First-principles data

β-Si3N4, pair made of an O substitutional on N and an Al substitutional on Si, 3-fold Si-coordinated N site, mean distance 1.73 Å, total magnetic moment 0 μB for q = 0 and 1 μB for q = -1 | HISS (remark: one charge is never the lowest (negative U); such values missed their lab check) | vertical defect-to-conduction-band transition energy, initial charge -1: 4.31 eV | vertical emission energy for radiative hole capture at charge state -1: 2.32 eV
HfZrO4 [Pc, #7], pair made of a missing O atom and a La substitutional on Hf, alloy with ordered site occupancies, energetically preferred defect structure taken separately for each charge | r²SCAN (remark: not checked against measurements) | lowest of the three principal elastic dipole components, charge +1, Fermi level pinned to the VBM (positive = lattice dilation): 8.1 eV | median eigenvalue of P_ij for q = +1 and E_F = E_v (positive = lattice expansion): 13.0 eV | largest elastic dipole eigenvalue at charge +1, Fermi energy at the valence-band maximum (positive if the lattice expands): 14.2 eV
amorphous indium gallium zinc oxide with an atomic ratio of In:Ga:Zn = 1:2:1, O atom (bonded to 2 In, 1 Ga and 1 Zn at 1.95 to 2.24 Å), quenched sample no. 7, free of defects | LAK on r2SCAN geometries (remark: such values missed their lab check; a learned potential made the glass) | C_Q(¹⁷O): -1.03 MHz
stibnite Sb2S3 [Pnma, #62], In substitutional on Sb, at the 4c position, 5 × S at ⟨d⟩ = 2.70 Å | r2SCAN+rVV10 with HSE06 band edges (remark: a further charge may be stable) | q_max (stable charge states): 0.00 e | lowest stable charge state q: -2 e
Cl-covered Si(100)-p(2×1) with all dimers doubly occupied (one Cl per dimer Si), Cl atom (in Cl2S, which has no bond to the surface; bonded to S; one of 2 alike) of reacted SOCl2 (split into Cl2S (with no bond to the surface) and O (on Si)), adsorbate coverage of 0.85 per nm² | r2SCAN ΔSCF on r2SCAN+rVV10 geometries (remark: its lab check passed, but had no case like this; other products may be lower; less sure, as electrons probably drifted into a level that the hole pulls down) | Cl 2p3/2 binding energy (referenced to the vacuum level of the adsorbate-free surface, calibrated to one measured line): 205.37 eV
product complex of the gas-phase abstraction Ru(EtCp)(dmpd) + F → Ru(cyclo[C(CHCH3)CHCHCHCH])(dmpd) + HF, doublet; dmpd: 2,4-dimethylpentadienyl | ωB97X-D3(BJ) | entropy change from the isolated reactants at 298 K and 1 bar: -103.9 J/(mol K) | Hirshfeld partial charge summed over the first reactant's atoms: 0.25 e | net unpaired spin population on the atoms from the first reactant: 1.00
GaAlAs2 (P-4m2) with Si on 12.5% of the Al sites (1.4×10²¹ cm⁻³), ordered alloy, periodic array of neutral dopants, at the undoped r2SCAN lattice, no spin-orbit coupling | TASK on r2SCAN geometries (remark: not checked against measurements) | zone-folding-corrected Fermi velocity ratio v_F(doped)/v_F(undoped band): 0.99 | unfolded-band spectral weight at k_F: 91 % | contribution of silicon orbitals to the band on the Fermi surface (FS): 5.3 % | projected weight of the undoped band on the atom to be replaced, at the Fermi surface: 1.0 %
wurtzite AlN [P63mc], Mg on Al's site next to Ti on Al's site, charge -1, spin 1/2, about Cs symmetry, nucleus: Al with 4 N at 1.85 to 1.89 Å, 3.03 Å from the atom with the most spin, mean of 2 alike | PBEsol on HSE06 geometries | ²⁷Al quadrupolar coupling constant: -3.44 MHz | site spin magnetisation (Voronoi-cell integration): 0.007 electrons
gas-phase ligand exchange TaH3Cp2 + SiH3N(CH3)2 → TaH2(N(CH3)2)Cp2 + SiH4 | transition-state theory with Eckart tunneling on r2SCAN-D4//ωB97X-D3(BJ) (remark: not checked against measurements) | log10 of the high-pressure-limit rate constant (cm³ molecule⁻¹ s⁻¹) at 100 °C: -35.8 | log10 of the high-pressure-limit rate constant (cm³ molecule⁻¹ s⁻¹) at 200 °C: -31.8 | log10 of the high-pressure-limit rate constant (cm³ molecule⁻¹ s⁻¹) at 300 °C: -29.1 | log10 of the high-pressure-limit rate constant (cm³ molecule⁻¹ s⁻¹) at 400 °C: -27.2
gas-phase ligand exchange MoCp2Cl2 + Si2H6 → MoHCp2Cl + SiH3SiH2Cl | ωB97M-V//ωB97X-D3(BJ) | κ_Eckart (highest TS, 100 °C): 1 | κ_Eckart (highest TS, 200 °C): 1 | κ_Eckart (highest TS, 300 °C): 1 | κ_Eckart (highest TS, 400 °C): 1
Ruddlesden-Popper phase Ba5Sn4O13, at zero stress, I4/mmm phase, undistorted RP axes a ≤ b, monodomain, 0 K, strain held fixed | r2SCAN+rVV10 with PBEsol's Born charges and ε∞ | ε_a(0): 18.4 | total (electronic + ionic) dielectric constant along b: 18.4 | static permittivity ε_c: 15.6
alpha-quartz SiO2, pair made of a Ga substitutional on Si and a Ga substitutional on Si, charge -1, spin 1/2, about C1 symmetry, nucleus: Ga with 4 O at 1.78 to 1.90 Å, part of the defect, 1.9 Å from the atom with the most spin | DD-PBE0 on HSE06 geometries | nuclear quadrupole coupling constant (NQCC) of gallium-69: 36.0 MHz | site spin magnetisation (Voronoi-cell integration): -0.005 electrons
reaction AlH3(N(CH3)3)* → AlH3* + N(CH3)3* on Al/Sc-terminated Al3Sc(111) precovered with 2.5 Me-amd per nm², 2.03 nm² cell, Me-amd: N,N'-dimethylacetamidinate | r2SCAN+rVV10//rev-vdW-DF2 (remark: the same calculation in rev-vdW-DF2 missed its lab check on clean surfaces' barriers; the layer rearranges into a higher form than its reference, and a lower one may exist; only an estimate, as no saddle converged) | apparent activation barrier, referenced to the gas-phase reactant: -0.51 eV
Si2H6* dissociating into SiH3SiH2* and H* on Ru/Si-terminated RuSi (CsCl type) (110) precovered with 3.1 PF3 per square nanometre, surface cell area 0.97 nm² | r2SCAN+rVV10//rev-vdW-DF2 (remark: not checked against measurements; an adsorbate has partly split; it may split as it lands) | Δ_rE for separately adsorbed species: -0.07 eV
F on O's site in amorphous In-Ga-Zn oxide (In:Ga:Zn = 5:1:3), at an O site originally bonded to Zn at 1.91 Å, Zn at 1.98 Å, In at 2.16 Å, In at 2.23 Å | HSE06 (remark: a learned potential made the glass; not checked against measurements; one site in one model) | Fermi level, counted upwards from the conduction band minimum, at which the ion takes two electrons and parts into a neutral O vacancy and a distant ion (charge +1): 0.64 eV
(111) face of TiN with NH filling all positions of the missing next nitrogen layer, Al atom (bonded to 3 C, and to N of the surface) of intact adsorbed AlMe3, adsorbate coverage of 1.08 per nm² | r2SCAN ΔSCF on r2SCAN+rVV10 geometries (remark: its lab check passed, but had no case like this; an idealized termination; its calibration, in a metal, may not carry over; the hole is probably overscreened in this small cell) | Al 2p3/2 core-level binding energy (CLBE, Fermi-level reference, aligned to one measured peak): 72.68 eV
CHCHCHCHCHC on Pt(111) | rev-vdW-DF2 | minimum bond length from adsorbed-species carbon to surface platinum: 1.98 Å | d_max(C-C) within the adsorbate: 1.50 Å
stepped Ru(10-15) slab with one Mn-for-Ru substitution in its topmost atomic plane | rev-vdW-DF2 | z(Mn) − z(top atoms of clean surface): 0.05 Å | off-site relaxation distance of manganese: 0.07 Å | shortest Mn–Ru distance: 2.57 Å | net Bader charge of Mn: 0.49 e | change in the total magnetic moment of the slab: 3.0 Bohr magnetons | Δr_max (host atoms): 0.05 Å
alpha-Al2O3, pair made of a Ge substitutional on Al and a Cl substitutional on O, energetically preferred configuration in each charge state | HSE06 (remark: the supercell may bias an open shell's anisotropy; not checked against measurements) | dE_f/dε_∥ ((001) biaxial strain, tension positive, charge state -1, E_F = E_VBM): -816 meV/% | lowest slope of formation energy vs. tensile strain among defect orientations, uniaxial stress along [100], charge -1, Fermi level at the valence band maximum: -321 meV/% | maximum strain derivative of the defect formation energy over orientations, uniaxial tension along [100], charge state -1, Fermi level at the VBM: -249 meV/%
adsorbed SiH2Cl2 on the clean (001) face of tetragonal W2N (isostructural with β-Mo2N), coverage 0.68 per nm², reacted: split into SiCl (on W), 2 × H (on W) and Cl (on W), 2 Si-H and 1 Si-Cl bonds opened | rev-vdW-DF2 (remark: the same calculation in r2SCAN+rVV10 missed its lab check; the surface is metastable, as it has a lower form; other products may be lower) | energy of reactive adsorption from the gas phase, negative for exothermic adsorption: -4.20 eV
Al2O3 film on (0001)-oriented 4H-SiC, Al atom (bonded to 2 O at 1.74 to 1.78 Å and 1 C at 1.90 Å; 2.9 Å from the defect's centre; 0.4 Å into the amorphous Al2O3 from the interface at the C face (000-1) of 4H-SiC) at an O vacancy (charge +2; 1.8 Å into the amorphous Al2O3 from the interface at the C face (000-1) of 4H-SiC) in a stack | HSE06 (remark: one small model of the interface; includes a wider rearrangement of the stack; atoms move off their sites) | IAO atomic charge of aluminum in the electronic ground state: 1.14 e
amorphous indium gallium zinc oxide with an atomic ratio of In:Ga:Zn = 2:3:1, O atom (bonded to 1 In and 2 Ga; 3.38 Å from the defect) at interstitial H (charge -1; as H on metal; nearest metals In at 1.7 Å, Zn at 2.7 Å, Zn at 2.9 Å, Ga at 3.3 Å and Ga at 3.8 Å) | LAK on r2SCAN geometries (remark: such values missed their lab check; a learned potential made the glass; usually not the lowest form at this charge; includes a lasting rearrangement of the glass) | C_Q(¹⁷O): 5.64 MHz
bixbyite In2O3 [Ia-3, #206], pair made of a Ga substitutional on In and a Ga substitutional on In, charge state +1, total spin 1/2, In sites with CN = 6 (avg. In–O 2.18 Å) and CN = 6 (avg. 2.19 Å), point group ≈ C1 | PBEsol on HSE06 geometries | N↑ − N↓ summed over all Ga atoms: -0.01 electrons | N↑ − N↓ summed over all In atoms: -0.01 electrons | N↑ − N↓ summed over all O atoms: 1.02 electrons
Cu(hfac)(vtms) adsorbed on Al-terminated θ-CuAl2(001) precovered with 1.6 hfac per nm², 1.83 nm² cell, hfac: hexafluoroacetylacetonate, vtms: vinyltrimethylsilane, SiC5H12 | r2SCAN+rVV10//rev-vdW-DF2 (remark: the same calculation in rev-vdW-DF2 missed its lab check on clean surfaces; the surface itself rearranges; the layer rearranges into a higher form than its reference, and a lower one may exist; it may split as it lands; it binds differently on the clean surface) | adsorption energy penalty vs. the clean surface (positive = weaker binding): 0.65 eV